Computed values

At the optB88-vdW//r2SCAN+rVV10 level, the reaction O-H* + Ru(EtCp)2 → O-Ru(EtCp)* + EtCpH (Ru(EtCp)2 = bis(ethylcyclopentadienyl)ruthenium) at a full inhibitor layer of (dimethylamino)trimethylsilane (bound by SiMe3(NMe2) + H* → SiC3H9* + C2H7N; 3.1 per nm²), less one molecule per cell, on hydroxylated m-HfO$_2$($\bar{1}$11) (2.3 terminal OH/nm², 2.3 bridging OH/nm²) (A = 1.31 nm² per cell) (remark: not checked against measurements; the reference layer relaxed to a lower form) shows a saddle-point energy relative to the isolated reactants of 1.32 eV, an energy barrier with respect to the adsorbed state of 2.15 eV, a change in transition-state energy on inhibition, inhibited minus uninhibited, most favourable site on each surface of 0.58 eV, a reaction energy with the products still adsorbed, referenced to the separated reactants of 1.34 eV and an overall energy change of reaction from isolated reactants to isolated products of 1.85 eV. At the transition-state theory on rev-vdW-DF2//r2SCAN+rVV10 level, the reaction [CH3O]* + Ru(chd)(CO)3 → [CH3O]Ru(chd)(CO)2* + CO (Ru(chd)(CO)3 = tricarbonyl(1,3-cyclohexadiene)ruthenium) at a full inhibitor layer of trimethoxy(propyl)silane (bound by Si(nPr)(OMe)3 → SiC5H13O2* + CH3O*; 1.7 per nm²), less one molecule per cell, on clean TiN(100) (1.78 nm² surface unit cell, gas-phase pressure of 10 Pa) (remark: not checked against measurements; a spectator ligand has slipped on or left its metal; with estimated vibrations) shows a log10 of the site-normalized net reaction rate in s⁻¹ at 150 °C, with competing channels neglected of -28.0, a log10 of the site-normalized net reaction rate in s⁻¹ at 250 °C, with competing channels neglected of -23.2 and a log10 of the site-normalized net reaction rate in s⁻¹ at 350 °C, with competing channels neglected of -19.9.